clean Ru(0001), band of the antisymmetric Ru-O stretch of O bonded to C and three Ru (mixed with the skeletal bend at Ru bonded to O and 9 Ru; 2 modes per cell) at the reacting site before the step OMe* → H2C=O* + H* (earlier: OMe is adsorbed alone), 1.0 nm² cell by DFT (PBEsol) (remark: such values missed their lab check in r2SCAN+rVV10) -> intensity-weighted average harmonic wavenumber 330 cm-1
non-crystalline SiO2 bearing 4.1 surface OH groups per nm², reaction O-H* + O-Ti(C5H5)(NMe2)2* → (O)2Ti(C5H5)(NMe2)* + HNMe2 (later ligand exchange; following O-H* + TiCp(NMe2)3 → O-Ti(C5H5)(NMe2)2* + HNMe2; the grafted Ti is bonded to one O of the surface), 1.45 nm² cell by r²SCAN+rVV10 (remark: this method missed its lab check on barriers; one patch of a glass that a learned potential made) -> Ea 0.31 eV, E(TS) − E(adsorbed products) 0.75 eV, overall ΔE‡ including the desorption step (greatest rise from any state to any that follows it) 0.49 eV
indium gallium zinc oxide in No. 10, oxygen–gallium complex (O_i–Ga_Zn), with its cations ordered, net spin 0 μB at charge +1 and 1 μB at charge 0, in a metastable form at charge +1 by r2SCAN meta-GGA (remark: one charge is never the lowest (negative U); the pair isn't bound at some charges; from an extrapolated curve; such values missed their lab check) -> E_rel (q = +1, from the q = 0 geometry) 1.71 eV, E_rel (q = 0, from the q = +1 geometry) 3.45 eV
decomposition of adsorbed CC(CF3)O to adsorbed CF3CO and adsorbed atomic carbon on the Ir(100) surface by harmonic transition-state theory on RPBE//rev-vdW-DF2 -> decadic logarithm of the forward rate coefficient in s⁻¹ at 200 °C 4.5, decadic logarithm of the forward rate coefficient in s⁻¹ at 300 °C 6.0, decadic logarithm of the forward rate coefficient in s⁻¹ at 400 °C 7.0, log10 kb (s⁻¹ per site, unit coverages) at 300 °C -0.6
clean (10-10) surface of β-Si3N4, O atom (bonded to C, and to Si of the surface) of intact adsorbed acetic acid, coverage 0.76 per nm² by r²SCAN ΔSCF on r²SCAN+rVV10 geometries (remark: not checked against measurements; at best metastable, as a reacted form is lower; a bond of the surface opens) -> O 1s binding energy minus that of O bonded to C in gaseous AcOH -1.31 eV, O 1s BE shift, initial-state part (reference: O bonded to C in gas-phase AcOH) 0.70 eV, screening contribution to the O 1s binding energy shift with respect to O bound to C in gaseous AcOH -2.01 eV
shorted capacitor of polar (Pca21) Hf0.5Zr0.5O2 (001) on Ti-ended TiN(111) and under Al(111), 8 cation planes thick, ordered alloy, rock-salt TiN and fcc Al strained to fit the film, abrupt single-domain model, polarization counted from cubic fluorite, polarized away from the top interface, at the interface that the polarization points away from by r²SCAN+rVV10 (remark: not checked against measurements; the top electrode is strained by up to 6.9%; an electrode reconstructed; the film became distorted at an interface) -> 2D density of Hf(film)···Al(electrode) close contacts 11.4 per nm², shortest Hf(film)–Al(electrode) distance 3.43 Å, average Hf(film)–Al(electrode) bond length 3.47 Å
CO adsorbed on Ru/Si-terminated CsCl-type RuSi(110) precovered with 6.2 CO per nm², 0.97 nm² cell by rev-vdW-DF2 -> net adsorbate charge (Bader partitioning of the electron density) -0.19 e, adsorption-induced work function shift Δφ 0.03 eV, upper end of the adsorbate's harmonic vibrational spectrum 1984 cm-1
capacitor at V = 0 (film: wurtzite Zn0.67Mg0.33O (0001), both electrodes: TaC (111) with C termination), 8 cation planes thick, ordered alloy with zigzag chains of the rarer cation, rock-salt TaC strained to fit the film, abrupt single-domain model, planes counted from the interface that the polarization points away from by r²SCAN+rVV10 (remark: not checked against measurements) -> average cation charge from Bader analysis in cation layer 1 1.44 e, average cation charge from Bader analysis in cation layer 2 1.40 e, average cation charge from Bader analysis in cation layer 3 1.41 e, average cation charge from Bader analysis in cation layer 4 1.41 e, average cation charge from Bader analysis in cation layer 5 1.41 e, average cation charge from Bader analysis in cation layer 6 1.41 e